Calculated properties

Crystal; Case; Functional; Remark; Shortest Ti-Ru distance (between the lower Ti and the upper Ru) [Å]
Ti(hcp)/Ru(hcp) interface in the (0001)/(0001) orientation; layer sequence from the bottom, lattice-matched with 13:16 surface cells, maximum strain of 1.1%, close-packed rows rotated 14° from the crystal below, about 50% of atoms randomly exchanged between the two boundary planes, most stable of 3 small samples; r2SCAN; the mixing is imposed, and needn't be stable; 2.37